{"compound": "a free-standing (010) film of 6 cation layers cut from polar orthorhombic (Pca21) Hf0.5Zr0.5O2", "system": "polar axis c, Hf and Zr in alternate planes, with 1 HCl taken up on each face per 27 Å² cell", "method": "one-shot HSE06 on r2SCAN+rVV10 orbitals and geometries", "remark": "not checked against measurements; sensitive to the arrangement of H; the k-mesh can miss a band edge", "EA (bulk band edge, mean of both faces) [eV]": 3.22}
{"compound": "M-phase (P21/c) HfO2 (-111) film with 5 layers of metal ions and vacuum on both sides", "system": "with 1 HF taken up on each face per 44 Å² cell", "method": "one-shot HSE06 on r2SCAN+rVV10 orbitals and geometries", "remark": "not checked against measurements; sensitive to the arrangement of H; the k-mesh can miss a band edge", "electron affinity (EA) from the bulk conduction band minimum, higher-vacuum-level face [eV]": 2.58, "χ (bulk CBM, lower-E_vac side) [eV]": 1.85}
{"compound": "polar o-phase (Pca21) ZrO2 (011) film with 6 layers of metal ions and vacuum on both sides", "system": "polar axis c, 1×2 cell, with 1 × (O²⁻ added on the positive face and O²⁻ taken off on the negative face) per 76 Å² cell", "method": "r2SCAN+rVV10", "remark": "not checked against measurements; the k-mesh can miss a band edge", "χ (bulk CBM, P⁺ surface) [eV]": 2.00, "bulk-based EA of the negatively polarized surface [eV]": 1.69}